With hybrid DFT (HSE06), we obtain for AgAlSiO4 in R3c a calculated E_gap of 4.2 eV.
With DFT (r2SCAN), we obtain for Pt5Sb3 in Pbam a mass density of 14.37 g/cm³, a decomposition energy ΔE_d (compound minus competing phases) of 138 meV per atom, a cohesive energy E_c of 4.73 eV atom⁻¹ and a density of states at the Fermi level of 0.44 per eV per atom.
With DFT (r2SCAN), we obtain for V12O19 in P-1 a mean atomic volume of 10 Å3/atom.
Calculations on Sr8NiFe6RhO24 in Pm-3m with DFT (r2SCAN) yield a mean linear thermal expansion coefficient at 300 K within the full quasi-harmonic approximation (r2SCAN) of 15.0 ppm/K and a fraction of the positive contribution to thermal expansion canceled by modes with negative Grüneisen parameters at 300 K (r2SCAN) of 0.00 %.
Calculations on a (122)-oriented surface of NaLi4Mg4Zn6Al5Te20 in I-4 with DFT (r2SCAN) yield a surface energy of 0.3 J m-2.
With r2SCAN+D4, we obtain for SbSeCl in P321 a shear modulus of 4 GPa and a Young's modulus E of 11 GPa.
With HISS, we obtain for Mg2Cd15Al2Si6O32 in P-1 a calculated HISS band gap of 4.04 eV and a calculated smallest vertical gap relative to the band gap E_g, both from HISS of 0.00 eV.
With DFT (r2SCAN), we obtain for Li3Zn2SbO6 in C2/m a mass density of 5.32 g/cm³, a decomposition energy ΔE_d (compound minus competing phases) of 13 meV per atom and a cohesive energy E_c of 4.15 eV atom⁻¹.